First-principles data

[DFT (PBEsol)] tetragonal Cu9Zn2Ge (space group P4/mmm, #123), neutral Zn_Ge, 48 atoms per supercell: average DOS within approximately ±0.4 eV of the Fermi level = 0.305 states/eV per atom